C2InTi3 MAX phase / r²SCAN / bulk modulus: 161 GPa
triclinic BiO4Zr (P-1, No. 2) / r²SCAN / bulk modulus: 116 GPa
monoclinic Ca3Mo2O7 (Cc, No. 9) / r2SCAN+U / bulk modulus: 155 GPa
Na2Zn2Si2O7 (Ama2) / r²SCAN / bulk modulus: 71 GPa
dimorphite (tetraarsenic trisulfide) (Pnma, No. 62) / r2SCAN+rVV10 / bulk modulus: 12 GPa [experiment: bulk modulus 17 GPa (β, 298 K, isothermal)]
monoclinic Al2Ga2Mn3 (C2/m, No. 12) / r²SCAN / bulk modulus: 99 GPa
monoclinic H2Na2Ni3O10P2 (C2/m, No. 12) / r2SCAN+U / bulk modulus: 96 GPa
rhombohedral barium hexafluorosilicate (BaSiF6) (R-3m, No. 166) / r²SCAN / bulk modulus: 62 GPa
tetragonal H2KO2Rb (I4/m, No. 87) / r2SCAN+rVV10 / bulk modulus: 28 GPa
SrV4O8 (P21/c) / r2SCAN+U / bulk modulus: 162 GPa
tetragonal GeIn2S (I-42d, No. 122) / r2SCAN+rVV10 / bulk modulus: 54 GPa
orthorhombic FeGaGe (Fddd, No. 70) / r²SCAN / bulk modulus: 84 GPa
monoclinic titanium(III) oxide (Ti2O3) (C2/c, No. 15) / r2SCAN+U / bulk modulus: 181 GPa [experiment: Ti2O3 (α-Al2O3 type, R-3c): bulk modulus 206.44 GPa (296 K, isothermal, Hill average of single-crystal constants, ultrasonic pulse)]
wurtz-stannite CdLi2S4Si / r²SCAN / bulk modulus: 44 GPa
monoclinic Fe2O7Ti2 (C2/m, No. 12) / r2SCAN+U / bulk modulus: 155 GPa
Rb2Se2 (P-62m) / r²SCAN / bulk modulus: 15 GPa
monoclinic Ca2P2S6 (P2_1/c, No. 14) / r2SCAN+rVV10 / bulk modulus: 41 GPa
cubic FeNiV6 (Pm-3, No. 200) / r²SCAN / bulk modulus: 199 GPa
orthorhombic Co5Ti3 (Cmmm, No. 65) / r²SCAN / bulk modulus: 172 GPa
cubic Be15Co8Hf6 (Fm-3m, No. 225) / r²SCAN / bulk modulus: 133 GPa
MnFeB3 (Cmcm) / r²SCAN / bulk modulus: 223 GPa
monoclinic scandium oxyfluoride (P2_1/c, No. 14) / r²SCAN / bulk modulus: 156 GPa
hexagonal CoIrV (P6_3/mmc, No. 194) / r²SCAN / bulk modulus: 263 GPa
tusionite (B2MnO6Sn) / r2SCAN+U / bulk modulus: 153 GPa